Simulation summary

With PBE+D3(BJ), we obtain for a sheet of TaTe2 in P63/mmc (2 layers) an average DOS within approximately ±0.2 eV of the Fermi level of 0.716 states/eV per atom.
Calculations on the (100) face of RuCePO in P4/nmm (6.0 Å thick layer) with PBEsol yield a degree of spin polarisation around EF of 60.19 % and a largest local spin magnetic moment μ_spin of 0.418 μB.